Within LDA, YBiS2Se (P2/m, monoclinic) (remark: doubtful: it includes the strain energy of another functional's geometry) is found to have a Bi2S2Se–Y2S2Se mixing energy (R-3m endmembers as reference) of 12.41 meV atom⁻¹.